First-principles data

one Mo atom filling a single Al vacancy in the top atomic layer of the Al-terminated (100) facet of NiAl / rev-vdW-DF2 (remark: this method missed its lab check on pure metals) / segregation energy E_seg with respect to the same type of site at a depth of 5.7 Å (negative if this site is favoured) -0.32 eV
Ta in place of one Si atom 0.4 Å below the Sc-terminated ScSi(010) surface, axes c < a < b / r²SCAN+rVV10 on rescaled rev-vdW-DF2 geometries (remark: the same calculation in rev-vdW-DF2 missed its lab check on pure metals; reference state: run without spin, though it may be magnetic) / segregation energy E_seg with respect to the same type of site at a depth of 5.4 Å (negative if this site is favoured) -0.25 eV